formula	symmetry	system	method	calculated bandgap energy [eV]
Zr2TiAl3	P63/mmc	(10-10) surface, 9.3 Å film	HSE06	0.0